Calculated properties

Si [Fd-3m], N on Si's site at the perfect screw dislocation, Burgers vector 1/2⟨110⟩, line along ⟨110⟩, core structure: glide set, reconstructed with a double period, one defect per 15.4 Å of line by r2SCAN (remark: not checked against measurements) -> transition level above the bulk valence band (+1/0, in the bulk) 0.14 eV, transition level above the bulk valence band (0/-1, in the bulk) 0.68 eV
Ru [P63/mmc], C-N pair (interstitial C and interstitial N), 96-site supercell, 4.29 Å apart, sharing no host neighbours, C beside 6 Ru, N beside 6 Ru by RPBE on rescaled r2SCAN geometries (remark: not checked against measurements; may not be converged with the k-mesh) -> binding energy (positive if they attract) 0.035 eV
rhombohedral YOF [R-3m], Cd on Y's site, in the growth that favours it most, with chemical potentials relative to the elements of -1.42 eV for Cd and -8.27 eV for Y by r2SCAN with HSE06 band edges (remark: the defect may not keep this charge in a larger cell; an unsure finite-size correction; not checked against measurements) -> formation energy with Fermi level at valence band top (charge -5) 29.23 eV
ferroelectric orthorhombic hafnium(IV) oxide, Zr$_{Hf}$–O$_{i}$, charge 0, at a 3-fold site of O, C1 symmetry, atom: the defect's O, with 1 O, 3 Hf and 1 Zr as neighbours by r2SCAN -> on-site force constant (stiffest axis, with all other atoms held) 34.3 eV/Å², on-site force constant (middle axis, with all other atoms held) 15.3 eV/Å², on-site force constant (softest axis, with all other atoms held) 5.36 eV/Å²
CH$_3$CCHC(CH$_3$)O adsorbed on the Al/Cu-terminated (101) surface of θ-CuAl$_2$ by rev-vdW-DF2 (remark: the surface itself rearranges) -> shortest bond from adsorbate C to surface Al 1.98 Å, shortest bond from adsorbate C to surface Cu 2.19 Å, shortest bond from adsorbate O to surface Al 1.87 Å, longest C-C bond length within the adsorbate 1.52 Å, C-O bond length within the adsorbate 1.50 Å
inward F transport at the tetragonal MoSi$_2$(110) surface terminated by both Mo and Si, the most weakly bound atom of an adsorbed layer of 5.6 F atoms/nm² (3 per cell), with the others left on the surface, from its most stable site on the surface to that 2.15 to 4.3 Å deep by RPBE on rescaled rev-vdW-DF2 geometries (remark: not checked against measurements; a lower route may have been missed; the saddle leads to a state with a displaced host atom) -> overall barrier (without zero-point energy) 5.31 eV
HfZrO$_4$ (hafnium zirconate) [Pc, monoclinic], Mg$_{Hf}$–H$_{i}$, polar orthorhombic phase, Hf and Zr in alternate (001) planes, charge 0, spin 1/2, about C1 symmetry, nucleus: Hf with 7 O at 2.02 to 2.27 Å, 2.27 Å from the atom with the most spin by DD-PBE0 on HSE06 geometries (remark: this charge is never the stable one) -> net spin on the atom (in its Voronoi cell) -0.011 electrons
product complex of the gas-phase protolysis Pt(MeCp)(CH3)3 + PH3 → Pt(CH3)3(PH2) + MeCpH, singlet; MeCpH: 1-methylcyclopentadiene by PW6B95-D3(BJ)//ωB97X-D3(BJ) (remark: not checked against measurements) -> enthalpy at 298 K relative to the separated reactants 46.1 kJ/mol
diamond-cubic Ge [Fd-3m], Au on Ge's site, at the measured lattice, charge -2, spin 1/2, about Cs symmetry, nucleus: Ge with 4 Ge at 2.45 to 2.46 Å, 2.45 Å from the atom with the most spin, mean of 2 alike by PBEsol on HSE06 geometries (remark: not a gapped ground state in this method; sensitive to the k-mesh; the isotropic part lacks core polarization) -> isotropic ⁷³Ge hyperfine coupling a -9.54 MHz, axial ⁷³Ge hyperfine coupling b (A∥ = a + 2b) -0.94 MHz
clean W(110) surface, C atom (bonded to 3 H and C; one of 3 alike) of intact adsorbed NEt3, adsorbed at an areal density of 0.88/nm² by r2SCAN ΔSCF on r2SCAN+rVV10 geometries (remark: its lab check passed, but had no case like this; the hole is probably overscreened in this small cell; a charge-transfer final state, so the main line may lie higher) -> core-level C 1s binding energy (from the Fermi level, calibrated to one measured line) 285.66 eV
gaseous CoI3, name: cobalt triiodide by G0W0@ωB97X-D3(BJ)//ωB97X-D3(BJ) (remark: not checked against measurements) -> binding energy of occupied level 7 (counted from the highest, with levels of like energy grouped) 10.5 eV, binding energy of occupied level 8 (counted from the highest, with levels of like energy grouped) 10.7 eV, binding energy of occupied level 9 (counted from the highest, with levels of like energy grouped) 11.2 eV, binding energy of occupied level 10 (counted from the highest, with levels of like energy grouped) 11.3 eV, binding energy of occupied level 11 (counted from the highest, with levels of like energy grouped) 11.4 eV, binding energy of occupied level 12 (counted from the highest, with levels of like energy grouped) 12.3 eV
In migration along the Σ5 (310)[001] symmetric tilt grain boundary in fcc Rh by RPBE (remark: the same calculation in r2SCAN missed its lab check) -> segregation energy from its most stable site in bulk Rh (negative if bound) -0.68 eV
amorphous Ga-Zn oxide (Ga:Zn = 2:1), O atom (bonded to 3 Ga at 1.83 to 1.98 Å), defect-free, quenched sample 5 by HSE06 on r2SCAN geometries (remark: such values missed their lab check; a learned potential made the glass) -> quadrupole coupling C_Q of ¹⁷O 4.70 MHz
MoF3 adsorbed on Si-terminated Mo3Si(110) precovered with 17.7 Si per nm², 1.35 nm² cell by r2SCAN+rVV10//rev-vdW-DF2 (remark: the same calculation in rev-vdW-DF2 missed its lab check on clean surfaces; an adsorbed state may be short-lived; the search may have missed a lower arrangement of the layer) -> adsorption energy (negative if bound) -3.02 eV, change in adsorption energy from the clean surface (positive if weaker) 0.62 eV
beta-trisilicon tetranitride, Si-site vanadium, charge -1, spin 1, about Cs symmetry, nucleus: Si with 4 N at 1.67 to 1.75 Å, 2.96 Å from the atom with the most spin, mean of 2 alike by DD-PBE0 on HSE06 geometries -> net spin on the atom (in its Voronoi cell) 0.008 electrons
hydroxylated hexagonal La2O3(0001), with 10.0 OH per nm², C atom (in C7H12NOZr; bonded to H, 2 C and Zr; one of 5 alike) of the adsorbed product of the step O-Zr(C5H5)(NMe2)2* + H2O → O-Zr(C5H5)(NMe2)(OH)* + HNMe2 (earlier: ZrCp(NMe2)3 binds at O-H and loses NMe2 as HNMe2), coverage 0.83 per nm² by HSE06 ΔSCF on r2SCAN+rVV10 geometries (remark: not checked against measurements; one of several forms of this termination; the surface is metastable, as it has a lower form; the product may have lower forms; a little less sure, as it converged slowly) -> core-level C 1s binding-energy shift (relative to C bonded to H, 2 C and Zr in gaseous ZrCp(NMe2)3) -1.74 eV
gaseous Ti(OMe)4(OMe2)⁺, doublet, cation of: (dimethyl ether)tetramethoxotitanium by ωB97X-D3(BJ) -> shortest Ti-O distance (center to ligand) 1.756 Å, longest Ti-O distance (center to ligand) 2.167 Å, smallest O-Ti-O angle 83 degrees, largest O-Ti-O angle 177 degrees
reaction Ir(cod)Cp(g) + 2 chd(g) → Ir(s) + 3 C6H6(g) + 7/2 C2H2(g) + 4 H2(g), chd: 1,3-cyclohexadiene, cod: 1,5-cyclooctadiene by rev-vdW-DF2 (remark: this method missed its lab check, putting depositions too far uphill) -> electronic reaction energy 7.41 eV, reaction free energy with each gas at 1 bar (200 °C) 1.00 eV, reaction free energy with each gas at 1 bar (300 °C) -0.10 eV, reaction free energy with each gas at 1 bar (400 °C) -1.21 eV
InGaZnO$_4$ (indium gallium zinc oxide) [P2/m, monoclinic], Sn$_{Ga}$–V$_{In}$, with an ordered cation distribution, In sublattice site surrounded by 6 O at 2.19 Å on average, net spin moment 2 μB when the charge is 0 and 1 μB when it is -1 by HSE06 + one-dimensional multiphonon theory (remark: one charge is never the lowest (negative U); the same atoms are lower as another defect; the carrier changes its orbital on the way; from an extrapolated curve; near or past the s-wave limit, so it only shows fast capture; such values missed their lab check badly, and real capture can be far faster) -> direct multiphonon capture cross-section at 300 K (hole capture at charge -1) 1.1e-13 cm², direct multiphonon capture cross-section at 150 K (hole capture at charge -1) 2.6e-13 cm², direct multiphonon capture cross-section at 450 K (hole capture at charge -1) 6.6e-14 cm², direct multiphonon capture coefficient at 300 K (hole capture at charge -1) 9.3e-07 cm³/s, activation energy of the capture cross-section near 300 K (hole capture at charge -1) -0.03 eV
RP-phase Sr$_5$Ti$_4$O$_{13}$ with 1 Hf_Ti per 2 f.u., zero-stress equilibrium, C2 structure, high-symmetry RP parent axes a ≤ b by r2SCAN+rVV10 (remark: not checked against measurements) -> lattice constant a 3.907 Å, lattice constant b 3.907 Å, lattice constant c 36.177 Å, volume per formula unit 276.17 Å³, mean bond angle at the anions that join octahedra 174.1 degrees
a Ga vacancy near the interface of Si3N4 on the polar faces of Al0.25Ga0.75N, 0.7 Å into the Al0.25Ga0.75N from interface 1, the metal face, (0001), of Al0.25Ga0.75N against Si3N4, at a site bonded to 4 N by HISS (remark: one site in one model; a metastable level in HSE06; includes a wider rearrangement of the stack; not converged with the cell's size; the same calculation in HSE06 missed its lab check) -> transition level above valence band of Al0.25Ga0.75N (+3/+2) 1.50 eV
cyclo[C(CH$_3$)(SiCl$_3$)CHCHCHCH]* on ZrSi$_2$(021), Si termination, indexed with c < a < b by rev-vdW-DF2 -> shortest bond from adsorbate C to surface Si 2.01 Å, longest C-C bond length within the adsorbate 1.59 Å, C-Si bond length within the adsorbate 1.90 Å, Si-Cl bond length within the adsorbate 2.06 Å
amorphous phase of In-Ga-Zn-O with 5:1:3 cation stoichiometry, In atom (bonded to 5 O at 2.05 to 2.38 Å), pristine structure from quench run 5 by r2SCAN (remark: such values missed their lab check, which had only other elements; a learned potential made the glass; the sign means little, as η is near 1) -> quadrupole coupling C_Q of ¹¹⁵In -248 MHz, field-gradient asymmetry η 0.99
MoN [Pnma], Y migration by the vacancy mechanism, on Mo's site, paired with a vacancy of Mo, axes b < c < a by PBEsol on r2SCAN geometries (remark: not checked against measurements; the perfect host can distort, which makes this less sure; a structure wasn't relaxed in its final electronic state) -> solute-vacancy binding energy (positive if they attract) 0.69 eV